Compound  Case  Theory  Remark  Result
amorphous In-Ga-Zn oxide (In:Ga:Zn = 2:1:2)  Zn atom (neighbours O at 2.03, 2.04, 2.21 and 2.40 Å; H at 1.58 Å; nearest metal Zn at 2.68 Å; 1.58 Å from the defect) at two interstitial H from a split H2 (charge 0; as one H on metal and a hydroxyl; the metals nearest to either H are Zn at 1.6 Å, In at 2.7 Å, In at 2.8 Å, Zn at 2.8 Å and In at 3.1 Å)  HSE06 on r²SCAN geometries  such values missed their lab check; a learned potential made the glass  quadrupole coupling C_Q of ⁶⁷Zn -32.5 MHz; field-gradient asymmetry η 0.61
amorphous oxide of Ga and Zn in the atomic ratio 1:2  Zn atom (bonded to 4 O at 1.91 to 2.06 Å) (the 2nd highest in coupling of 3 such), quenched, defect-free, sample ID 4  LAK on r²SCAN geometries  such values missed their lab check; a learned potential made the glass  quadrupole coupling C_Q of ⁶⁷Zn -13.9 MHz
amorphous oxide of Ga and Zn in the atomic ratio 1:5  Zn atom (bonded to 4 O at 1.90 to 2.07 Å) (the lower in coupling of 2 such), quenched, defect-free, sample ID 3  LAK on r²SCAN geometries  such values missed their lab check; a learned potential made the glass  quadrupole coupling C_Q of ⁶⁷Zn 22.3 MHz
amorphous oxide of Ga and Zn in the atomic ratio 2:1  Zn atom (bonded to 4 O at 1.91 to 2.05 Å), quenched, defect-free, sample ID 8  LAK on r²SCAN geometries  such values missed their lab check; a learned potential made the glass; the sign means little, as η is near 1  quadrupole coupling C_Q of ⁶⁷Zn -20.1 MHz
amorphous oxide of In and Zn in the atomic ratio 1:2  Zn atom (bonded to 4 O; 3.50 Å from the defect) at an O vacancy holding one H (charge +1; as H on metal; the missing O was bonded to 2 In and 1 Zn; nearest metals Zn at 1.8 Å, In at 2.0 Å, In at 2.3 Å, In at 3.2 Å and Zn at 3.5 Å)  LAK on r²SCAN geometries  such values missed their lab check; a learned potential made the glass  quadrupole coupling C_Q of ⁶⁷Zn -23.5 MHz
amorphous InGaZnO_x (In/Ga/Zn molar ratio 2/1/3)  Zn atom (bonded to 4 O; 3.95 Å from the defect) at an O vacancy holding one H (charge +1; as H on metal; the missing O was bonded to 3 In and 1 Zn; nearest metals In at 2.0 Å, In at 2.1 Å, Zn at 2.5 Å, In at 2.6 Å and Zn at 3.2 Å)  LAK on r²SCAN geometries  such values missed their lab check; a learned potential made the glass  quadrupole coupling C_Q of ⁶⁷Zn -25.4 MHz
amorphous oxide of In and Zn in the atomic ratio 1:3  Zn atom (bonded to 4 O at 1.91 to 2.01 Å), quenched, defect-free, sample ID 6  r²SCAN with semicore states  such values missed their lab check; a learned potential made the glass  quadrupole coupling C_Q of ⁶⁷Zn -19.5 MHz
amorphous oxide of In and Zn in the atomic ratio 2:1  Zn atom (bonded to 4 O; 3.10 Å from the defect) at an O vacancy holding one H (charge -1; as H on metal; the missing O was bonded to 3 In; nearest metals In at 1.9 Å, In at 2.0 Å, In at 2.7 Å, Zn at 3.0 Å and Zn at 3.1 Å)  r2SCAN meta-GGA  such values missed their lab check; a learned potential made the glass; it may ionize in a larger cell; metals trap two of the electrons, and in HSE06 such forms are almost never as stable as charge +1  quadrupole coupling C_Q of ⁶⁷Zn 28.7 MHz; field-gradient asymmetry η 0.29
amorphous InGaZnO_x (In/Ga/Zn molar ratio 3/1/1)  Zn atom (bonded to 4 O; 2.72 Å from the defect) at an O vacancy holding two H (charge 0; as two H on metals; the missing O was bonded to 2 In and 1 Ga; nearest metals In at 1.8 Å, Ga at 2.0 Å, In at 2.9 Å, Zn at 3.1 Å and In at 3.3 Å)  LAK on r²SCAN geometries  such values missed their lab check; a learned potential made the glass; includes a lasting rearrangement of the glass  quadrupole coupling C_Q of ⁶⁷Zn 19.1 MHz
amorphous In-Ga-Zn oxide (In:Ga:Zn = 1:3:6)  Zn atom (bonded to 4 O; 3.16 Å from the defect) at an O vacancy holding two H (charge 0; as two H on metals; the missing O was bonded to 4 Zn; nearest metals Zn at 1.8 Å, Zn at 2.1 Å, Zn at 2.4 Å, Zn at 2.8 Å and Ga at 3.4 Å)  HSE06 on r²SCAN geometries  such values missed their lab check; a learned potential made the glass  quadrupole coupling C_Q of ⁶⁷Zn 31.8 MHz
amorphous InGaZnO_x (In/Ga/Zn molar ratio 3/1/2)  Zn atom (bonded to 4 O; 3.72 Å from the defect) at interstitial H (charge +1; as a hydroxyl; nearest metals Zn at 2.5 Å, In at 2.5 Å, In at 2.8 Å, In at 2.9 Å and Ga at 2.9 Å)  r2SCAN meta-GGA  such values missed their lab check; a learned potential made the glass  quadrupole coupling C_Q of ⁶⁷Zn 28.9 MHz; field-gradient asymmetry η 0.53
amorphous InGaZnO_x (In/Ga/Zn molar ratio 2/3/1)  Zn atom (bonded to 4 O; 3.12 Å from the defect) at interstitial H (charge -1; as a hydroxyl; nearest metals In at 2.3 Å, Ga at 2.5 Å, Ga at 2.6 Å, Ga at 2.7 Å and Zn at 3.0 Å)  HSE06 on r²SCAN geometries  such values missed their lab check; a learned potential made the glass; metals trap two of the electrons, and in HSE06 such forms are almost never as stable as charge +1; includes a lasting rearrangement of the glass  quadrupole coupling C_Q of ⁶⁷Zn -25.4 MHz
amorphous InGaZnO_x (In/Ga/Zn molar ratio 1/1/4)  Zn atom (bonded to 5 O; 2.59 Å from the defect) at an O vacancy holding two H (charge +2; as one H on metal and a hydroxyl; the missing O was bonded to 2 In and 2 Zn; nearest metals In at 1.9 Å, Zn at 2.1 Å, Zn at 2.2 Å, Ga at 3.1 Å and In at 3.2 Å)  HSE06 on r²SCAN geometries  such values missed their lab check; a learned potential made the glass  quadrupole coupling C_Q of ⁶⁷Zn 17.7 MHz
amorphous oxide of Ga and Zn in the atomic ratio 1:1  Zn atom (bonded to 4 O at 1.87 to 1.98 Å), quenched, defect-free, sample ID 5  LAK on r²SCAN geometries  such values missed their lab check; a learned potential made the glass  quadrupole coupling C_Q of ⁶⁷Zn 27.2 MHz
amorphous oxide of In and Zn in the atomic ratio 1:5  Zn atom (bonded to 5 O; 3.81 Å from the defect) at an O vacancy with one H 2.2 Å away (charge -1; as H on metal; the missing O was bonded to 4 Zn; the metals nearest to the vacant site are Zn at 1.6 Å, Zn at 1.6 Å, Zn at 1.9 Å, Zn at 2.3 Å and Zn at 3.4 Å)  LAK on r²SCAN geometries  such values missed their lab check; a learned potential made the glass; it may ionize in a larger cell; metals trap two of the electrons, and in HSE06 such forms are almost never as stable as charge +1; the sign means little, as η is near 1  quadrupole coupling C_Q of ⁶⁷Zn -7.9 MHz
amorphous InGaZnO_x (In/Ga/Zn molar ratio 1/1/2)  Zn atom (bonded to 4 O; 3.62 Å from the defect) at an O vacancy (charge +2; the missing O was bonded to 2 Ga and 1 Zn; nearest metals Zn at 2.6 Å, Ga at 2.9 Å, Ga at 3.0 Å, Zn at 3.1 Å and Zn at 3.2 Å)  HSE06 on r²SCAN geometries  such values missed their lab check; a learned potential made the glass; includes a lasting rearrangement of the glass  quadrupole coupling C_Q of ⁶⁷Zn -9.0 MHz
amorphous InGaZnO_x (In/Ga/Zn molar ratio 5/1/6)  Zn atom (bonded to 4 O at 1.97 to 2.01 Å), quenched, defect-free, sample ID 6  r²SCAN with semicore states  such values missed their lab check; a learned potential made the glass  quadrupole coupling C_Q of ⁶⁷Zn 16.2 MHz
amorphous InGaZnO_x (In/Ga/Zn molar ratio 4/1/1)  Zn atom (bonded to 4 O; 2.54 Å from the defect) at an O vacancy with one H 3.6 Å away (charge -1; as H on metal; the missing O was bonded to 2 In, 1 Ga and 1 Zn; the metals nearest to the vacant site are Zn at 1.8 Å, In at 1.8 Å, Zn at 2.5 Å, In at 2.7 Å and In at 3.5 Å)  LAK on r²SCAN geometries  such values missed their lab check; a learned potential made the glass; it may ionize in a larger cell; metals trap two of the electrons, and in HSE06 such forms are almost never as stable as charge +1  quadrupole coupling C_Q of ⁶⁷Zn 44.2 MHz
amorphous InGaZnO_x (In/Ga/Zn molar ratio 2/1/1)  Zn atom (bonded to 4 O at 1.97 to 2.03 Å), quenched, defect-free, sample ID 8  LAK on r²SCAN geometries  such values missed their lab check; a learned potential made the glass  quadrupole coupling C_Q of ⁶⁷Zn 23.2 MHz
amorphous In-Zn oxide (In:Zn = 1:1)  Zn atom (bonded to 4 O; 3.46 Å from the defect) at interstitial H (charge -1; as H on metal; nearest metals Zn at 1.7 Å, Zn at 1.7 Å, Zn at 2.1 Å, In at 3.4 Å and Zn at 3.5 Å)  LAK on r²SCAN geometries  such values missed their lab check; a learned potential made the glass; usually not the lowest form at this charge; includes a lasting rearrangement of the glass  quadrupole coupling C_Q of ⁶⁷Zn 26.9 MHz
amorphous InGaZnO_x (In/Ga/Zn molar ratio 1/2/1)  Zn atom (bonded to 4 O at 1.93 to 1.98 Å) (the higher in coupling of 2 such), quenched, defect-free, sample ID 7  LAK on r²SCAN geometries  such values missed their lab check; a learned potential made the glass  quadrupole coupling C_Q of ⁶⁷Zn 10.8 MHz
amorphous InGaZnO4  Zn atom (bonded to 3 O; to 4 O without the defect; 2.26 Å from the defect) at an O vacancy (charge +2; the missing O was bonded to 4 Zn; nearest metals Zn at 2.3 Å, Zn at 2.4 Å, Zn at 2.4 Å, Zn at 3.3 Å and Zn at 3.4 Å)  r2SCAN meta-GGA  such values missed their lab check; a learned potential made the glass  quadrupole coupling C_Q of ⁶⁷Zn 46.7 MHz; field-gradient asymmetry η 0.46
amorphous InGaZnO_x (In/Ga/Zn molar ratio 1/4/1)  Zn atom (bonded to 4 O; 3.22 Å from the defect) at an O vacancy holding two H (charge +2; as one H on metal and a hydroxyl; the missing O was bonded to 2 Ga and 1 Zn; nearest metals Ga at 1.9 Å, Ga at 2.2 Å, Zn at 2.6 Å, Ga at 3.0 Å and Ga at 3.6 Å)  LAK on r²SCAN geometries  such values missed their lab check; a learned potential made the glass; the sign means little, as η is near 1  quadrupole coupling C_Q of ⁶⁷Zn 19.3 MHz
amorphous oxide of In and Zn in the atomic ratio 5:1  Zn atom (bonded to 5 O; 2.87 Å from the defect) at an O vacancy holding two H (charge 0; as two H on metals; the missing O was bonded to 3 In; nearest metals In at 2.0 Å, In at 2.3 Å, In at 2.5 Å, Zn at 2.9 Å and In at 3.4 Å)  HSE06 on r²SCAN geometries  such values missed their lab check; a learned potential made the glass  quadrupole coupling C_Q of ⁶⁷Zn 17.3 MHz